r2SCAN meta-GGA predicts that an O atom (bonded to 3 In and 1 Zn; 3.25 Å from the defect) at an O vacancy holding one H (charge +1; as H on metal; the missing O was bonded to 3 In and 1 Zn; nearest metals In at 2.2 Å, In at 2.3 Å, Zn at 2.7 Å, In at 2.7 Å and Zn at 3.6 Å) in amorphous In-Ga-Zn oxide (In:Ga:Zn = 10:1:1) (remark: not checked against measurements; a learned potential made the glass; without the cell's charged background, about 0.2 eV higher per unit of positive charge; with the core hole its sign may differ) has an initial-state O 1s binding-energy shift (relative to its element's mean in the defect-free film) of 0.39 eV and an initial-state O 1s binding-energy shift (relative to the same atom without the defect) of 0.19 eV.